Task: estimate the r2SCAN meta-GGA result for Ag4MgSb (C2/m, monoclinic).
Answer: plasma frequency 5.08 eV, rms Fermi velocity ⟨v_F²⟩^(1/2) 8.82 ×10⁵ m/s, figure of merit ρ_0λ 17.8 ×10⁻¹⁶ Ω m², lowest plasma frequency ω_p 4.15 eV, maximum plasma frequency 5.71 eV and resistivity–mean free path product along the best axis 14.3 ×10⁻¹⁶ Ω m²

Q: What does r2SCAN meta-GGA give for Ni4Sc3Y (R-3m, rhombohedral)?
A: The plasma frequency is 4.65 eV, the rms Fermi velocity ⟨v_F²⟩^(1/2) is 4.52 ×10⁵ m/s, the figure of merit ρ_0λ is 11.0 ×10⁻¹⁶ Ω m², the lowest plasma frequency ω_p is 4.42 eV, the maximum plasma frequency is 4.76 eV and the resistivity–mean free path product along the best axis is 10.6 ×10⁻¹⁶ Ω m².

Task: estimate the r2SCAN meta-GGA result for IrNi2Cr (P4/mmm, tetragonal).
Answer: plasma frequency 5.39 eV, rms Fermi velocity ⟨v_F²⟩^(1/2) 3.67 ×10⁵ m/s, figure of merit ρ_0λ 7.00 ×10⁻¹⁶ Ω m², lowest plasma frequency ω_p 5.14 eV, maximum plasma frequency 5.84 eV and resistivity–mean free path product along the best axis 5.81 ×10⁻¹⁶ Ω m²

Task: estimate the r2SCAN meta-GGA result for Ba2RhCu (Amm2).
Answer: plasma frequency 1.79 eV, rms Fermi velocity ⟨v_F²⟩^(1/2) 4.03 ×10⁵ m/s, figure of merit ρ_0λ 66.4 ×10⁻¹⁶ Ω m², lowest plasma frequency ω_p 1.23 eV, maximum plasma frequency 2.52 eV and resistivity–mean free path product along the best axis 37.9 ×10⁻¹⁶ Ω m²